DFT results

Crystal	Symmetry	System	Method	Remark	Result
monoclinic Nb₅GaSb₂	No. 15	-	r2SCAN+SOC	-	electronic DOS in a window of about ±0.4 eV centered on the Fermi energy 0.534 states/eV per atom
trigonal CsMnVCl₆	No. 149	(112̄0) facet, film thickness 9.5 Å	WC	-	magnetic moment per atom 0.8 Bohr magnetons per atom
monoclinic Sr₂CaPbTe₄	No. 10	V_Pb (q = 0), 32-atom simulation cell, with respect to the elemental phases	PBEsol	doubtful	defect formation energy 3.1 eV
hexagonal V₂WB₆	No. 191	W_V (q = 0), 27-atom simulation cell, with respect to the elemental phases	LDA	doubtful: it includes the strain energy of another functional's geometry	defect formation energy 1.8 eV
orthorhombic Sn₂Cd₂PbSeTe₄	No. 65	-	vdW-DF	-	calculated band gap 0.0 eV
tetragonal Ta₅AlSi₂	No. 140	Ge_Si, dopant: Ge, 6.25%	PBEsol	-	electronic DOS in a window of about ±0.4 eV centered on the Fermi energy 0.289 states/eV per atom
orthorhombic germanium(IV) sulfide	No. 43	(0 1 0) facet, film thickness 9.4 Å	HSE06	-	calculated minimum direct band gap 2.713 eV
trigonal Sc₂AlIn₃N₆	No. 157	-	PBEsol	-	heat of formation -0.8 eV atom⁻¹
NbPdSi	Pnma	Pt substituting for Pd, 1 in 8	HSE12	-	electronic DOS in a window of about ±0.4 eV centered on the Fermi energy 0.357 states/eV per atom
GdCuOSe	P4/nmm	-	r2SCAN	-	maximum local spin moment 6.912 μ_B
monoclinic Zr₄TeSSe₆	No. 6	-	rev-vdW-DF2	-	heat of formation -1.3 eV atom⁻¹
AuBi2Sb	R-3m	-	LDA	-	electronic DOS in a window of about ±0.4 eV centered on the Fermi energy 0.472 states/eV per atom
alpha-NiS	P63/mmc	(10-10) surface, 11.8 Å film	PBEsol	-	electronic DOS in a window of about ±0.2 eV centered on the Fermi energy 0.683 states/eV per atom
TaTe2	R3m	sheet, 2 layers	r2SCAN+D3(BJ)	-	electronic DOS in a window of about ±0.2 eV centered on the Fermi energy 0.873 states/eV per atom
monoclinic Ta₅WC₆	No. 12	-	PBEsol	-	compression modulus 351 GPa
cubic TiRhCoSn	No. 216	(1 1 0) facet, film thickness 4.4 Å	PBEsol	not the ground state	magnetic moment per atom 0.0 Bohr magnetons per atom
trigonal Fe₅Ge	No. 164	(112̄0) facet, film thickness 6.0 Å	r2SCAN	-	E_vac − E_F 4.6 eV
triclinic La₃Rh₂In₃	No. 2	V_In (q = 0) (3-fold site), 32-atom simulation cell	r2SCAN	-	average outward breathing displacement of the defect's nearest neighbours -0.140 Å; maximum change in position of a host atom 0.211 Å
rhombohedral Mg₂Pb₂SnS₅	No. 160	-	PBEsol	doubtful: the gap is so narrow that the bands may be inverted	harmonic mean of the directional hole effective masses 0.278 mₑ
orthorhombic Ti₂Ga	No. 63	Hf_Ti (next to 6 Ga and 6 Ti), dopant: Hf, 4.17%	r2SCAN+SOC	-	electronic DOS in a window of about ±0.4 eV centered on the Fermi energy 0.929 states/eV per atom
hexagonal Sc₃PtGa₂Al₃	No. 189	(101̄0) facet, film thickness 17.3 Å	PBEsol	-	E_vac − E_F 3.8 eV
FeCo4Pt	P6/mmm	(10-10) surface, 13.8 Å film	BEEF-vdW	-	E_vac − E_F 4.6 eV
trigonal LaZrNi₂Ge₂	No. 164	-	OFR2	-	calculated band gap 0.0 eV
Ta2Co	I4/mcm	Hf substituting for Ta, 1 in 16	PBEsol	-	substitutional energy 0.1 eV
orthorhombic ErPdGa	No. 62	-	HSE06	-	calculated band gap 0.0 eV
monoclinic La₂Co₂Ge₂N	No. 12	(0 1 0) facet, film thickness 9.8 Å	vdW-DF3-opt2	-	electronic DOS in a window of about ±0.2 eV centered on the Fermi energy 0.868 states/eV per atom
rhombohedral NbCo₃	No. 166	-	SevenNet-l3i5 (machine-learned potential)	-	min. optical phonon freq. at Γ (imag. as negative) 77.88 cm-1
V₂CSn MAX phase	No. 194	-	PBEsol	-	min. optical phonon freq. at Γ (imag. as negative) 75.32 cm-1
tetragonal La₂ScZn	No. 99	(1 1 0) facet, film thickness 10.0 Å	PBEsol	-	surface formation energy 0.9 J m-2
tetragonal InAl₂NAs₂	No. 119	V_As (q = 0), 30-atom simulation cell, with respect to the elemental phases	r2SCAN	-	defect formation energy 1.2 eV
hexagonal Ca₃PtAl₃Sn₂	No. 189	(101̄0) facet, film thickness 6.3 Å	PBEsol	-	surface formation energy 1.0 J m-2
Cs3PS3	R3m	neutral Cs vacancy, 28-atom cell	HSE06	-	calculated largest energy gap near the Fermi level 1.787 eV; calculated E_gap (HOMO-LUMO) 1.246 eV; total spin moment m_s of the cell 1 μ_B; maximum local spin moment 0.214 μ_B